Simulation summary

When Mg4Al3In (R-3m) is calculated with DFT-PBEsol, the mass density is 3.018 g/cc, the avg. NN distance rNN is 3.002 Å, the unit-cell edge length a is 6.219 Å, the c-axis length is 14.44 Å, the average distance between Al and its 12 nearest neighbours is 3.056 Å and the average distance between In and its 12 nearest neighbours is 3.056 Å.